DFT results

Task: estimate the isotropic Eliashberg theory in r2SCAN result for Tm₂Zn₁₇ [R3̄m].
Answer: Tc (isotropic Migdal–Eliashberg) 0.0 K